DFT results

hexagonal WO₃ (space group P6/mmm) by PBEsol => formation energy from the elements -2.16 eV atom⁻¹; vs expt.: WO3 (distorted ReO3 type): formation enthalpy = -200 kcal/mol (298 K)
Sr2TiMoO6 (space group I4/m), +2% biaxial strain in the (110) plane by r2SCAN (remark: doubtful) => strain energy 10.16 meV atom⁻¹, mean in-plane stress σ_∥ (positive = tensile) 6.484 GPa
InTe (space group P63/mmc) by PBEsol (remark: without LO-TO splitting) => highest optical phonon frequency at Γ 147 cm-1
Al₅P₂As₃ (space group R3m) by LDA => mean atomic volume 21.6 A^3/atom
WPBr (space group P6̄m2) by PBE+D3(BJ) => N(E) within ~0.2 eV of E_F 0.825 states/eV per atom
TaNbCN (space group R3m), +2.25% shear strain between [1-100] and [0001] by WC => N(E) within ~0.2 eV of E_F 0.293 states/eV per atom, avg. Fermi velocity v_F 7.615 10⁵ m/s
W₂MoGeSi₅ (space group Cm), uniaxial strain ε = -3% along [001] by SevenNet-0 (machine-learned potential) => mean atomic volume 13.8 A^3/atom
moncheite (PtTe₂) by r2SCAN+rVV10 => lowest zone-center optical phonon frequency (negative if imaginary) 106.1 cm-1
TiMoAl6 (space group P4/mmm), +1% uniaxial strain along [001] by LDA => mean atomic volume 14.6 A^3/atom
HfGe₂SiO₈ (space group Pmmm) by r2SCAN => formation energy from the elements -2.47 eV atom⁻¹
WVS₄ (space group P3̄m1), ε_biax = +1% in the (0001) plane by PBE+D3(BJ) => calculated electronic band gap 0.00 eV
HFeO₂ (space group P1̄), 2 GPa by r2SCANh => net magnetization 0.00 μB per atom